Computed values

formula; space group; method; computed band gap Eg [eV]
AgBaP; P-6m2; SCAN; 0.30